{"compound": "Y6Rh5Au", "space_group": "Cmmm", "method": "r²SCAN", "hyperbolic window width [eV]": 0.00, "average interband ε₂ between 800 and 2500 nm": 31}
{"compound": "K2PuI4Cl2", "space_group": "C2/m, #12", "method": "r2SCAN+U", "V_zz at the K nucleus [×10²¹ V/m²]": -1.12, "asymmetry parameter of the electric field gradient at K": 0.01, "magnitude of C_Q(K) [MHz]": 1.63, "highest nuclear quadrupole resonance frequency of potassium [MHz]": 0.816, "V_zz at the I nucleus [×10²¹ V/m²]": 16.6, "asymmetry parameter of the electric field gradient at I": 0.54}
{"compound": "Rb2LiYbF6", "space_group": "Fm-3m, #225", "method": "r²SCAN", "Yb-projected spin moment magnitude from a calculation with spin-orbit coupling [Bohr magnetons]": 0.88, "total m_s (with SOC) [μB per formula unit]": 0.92}
{"compound": "K2TlInTe4", "space_group": "I-42m, #121", "method": "r2SCAN+rVV10", "conduction-band effective mass [m₀]": 0.27}
{"compound": "V2Rh6Ir", "space_group": "C2/m, #12", "method": "r²SCAN", "unscreened Drude ħω_p [eV]": 3.95, "smallest principal Drude plasma energy ħω_p [eV]": 3.71, "lowest-energy plasmon [eV]": 9.43, "localized surface plasmon resonance quality factor −ε_1/ε_2 at 633 nm": 0.44, "opaque-surface solar absorptance α_sol [%]": 25, "visible light transmission (VLT) through a 10 nm film [%]": 7}
{"compound": "SrYAuTe2Se", "space_group": "Cmcm", "method": "r2SCAN+rVV10", "average Bader charge of Sr [e]": 1.50, "average Bader charge of Y [e]": 1.90, "average Bader charge of Au [e]": -0.35, "average Bader charge of Te [e]": -1.01, "average Bader charge of Se [e]": -1.03}
{"compound": "KTl2Cl4", "space_group": "C2/m, #12", "method": "r2SCAN+rVV10", "electron density-of-states effective mass [m₀]": 3.2, "N_c at 300 K [cm⁻³]": 1.5e+20, "energy of the next conduction band above the lowest one [eV]": 1.27, "effective hole mass [m₀]": 2.4, "m*_DOS,h [m₀]": 3.8, "N_V (300 K) [cm⁻³]": 1.8e+20}
{"compound": "C14H10CdO6", "space_group": "P2/c, #13", "method": "r2SCAN+rVV10", "conduction-band effective mass [m₀]": 3.40}
{"compound": "Ca3Pt7Au2", "space_group": "R-3m, #166", "method": "r²SCAN", "electronic density of states N(E_F) with SO coupling [per eV per atom]": 0.61}
{"compound": "Zn2AlAsO6", "space_group": "C2/c, #15", "method": "r²SCAN", "E_f [eV per atom]": -1.97}
{"compound": "15R-BaMnO3", "space_group": "R-3m, #166", "method": "r2SCAN+U", "nearest-neighbour Mn–O distance [angstrom]": 1.88, "nearest-neighbour Ba–O distance [angstrom]": 2.84}
{"compound": "FeGe3", "space_group": "P-1, #2", "method": "r²SCAN", "occupation n_3d per Fe atom": 7.0, "DOS-weighted average of E − E_F over occupied Fe 3d states [eV]": -2.18, "occupation n_4s per Ge atom": 1.5, "DOS-weighted average of E − E_F over occupied Ge 4s states [eV]": -8.51, "occupation n_4p per Ge atom": 2.6, "DOS-weighted average of E − E_F over occupied Ge 4p states [eV]": -4.18}
{"compound": "LaRhIr2Al4", "space_group": "R-3m, #166", "method": "r²SCAN", "plasma frequency ω_p [eV]": 4.15, "rms band velocity at the Fermi level [×10⁵ m/s]": 5.74, "resistivity–mean free path product (ρλ) [×10⁻¹⁶ Ω m²]": 17.6, "lowest free-carrier plasma energy [eV]": 2.17, "ħω_p (max) [eV]": 4.85, "resistivity scaling figure of merit ρλ for the best axis [×10⁻¹⁶ Ω m²]": 13.1}
{"compound": "K2MgPu3O12", "space_group": "P-1, #2", "method": "r²SCAN", "conduction-band effective mass [m₀]": 7.00}
{"compound": "KCu4Cl7", "space_group": "Pmn21, #31", "method": "r2SCAN+U+rVV10", "Cu 3d projected DOS at the Fermi level (states/eV per Cu atom)": 0.27, "Cl 3p projected DOS at the Fermi level (states/eV per Cl atom)": 0.089}
{"compound": "PdSb2O6", "space_group": "P321, #150", "method": "r²SCAN", "E_f [eV per atom]": -1.14}